According to PBEsol ΔSCF on HSE06 geometries, an added O atom (bonded to 2 Si at 1.66 to 1.98 Å and 1 Al at 1.91 Å; 0.4 Å into the amorphous SiO2 from the interface) at interstitial O (charge -2; 0.4 Å into the amorphous SiO2 from the interface) in a stack of amorphous SiO2 capped with amorphous Al2O3 (remark: atoms' shifts narrowly missed their lab check; one small model of the interface; includes a wider rearrangement of the stack; atoms move off their sites; a lower structure may be missing; includes this model's interface dipole) has a final-state contribution to the O 1s core-level shift relative to the mean line inside defect-free amorphous Al2O3 of 0.06 eV.